Calculations on an Er-for-Ta substitution in B-ditantalum pentoxide with DFT (r2SCAN) yield a nearest-neighbor Er-O distance (charge state 0) of 2.06 angstrom, an Er dopant offset from the lattice site at q = 0 of 0.32 angstrom, a nearest-neighbor Er-O distance (charge state -1) of 2.10 angstrom and an Er dopant offset from the lattice site at q = -1 of 0.13 angstrom.
With hybrid DFT (HSE06), we obtain for an Er-for-Mg substitution in magnesium monoxide [Fm-3m, No. 225] a nearest-neighbor Er-O distance (charge state +1) of 2.18 angstrom and an Er dopant offset from the lattice site at q = +1 of 0.00 angstrom.
With DFT (r2SCAN), we obtain for an Er-for-Cu substitution in cuprite (red copper oxide) a nearest-neighbor Er-O distance (charge state +2) of 2.11 angstrom, an Er dopant offset from the lattice site at q = +2 of 1.13 angstrom, a nearest-neighbor Er-O distance (charge state +1) of 2.12 angstrom, an Er dopant offset from the lattice site at q = +1 of 1.09 angstrom, a nearest-neighbor Er-O distance (charge state 0) of 2.12 angstrom and an Er dopant offset from the lattice site at q = 0 of 1.07 angstrom.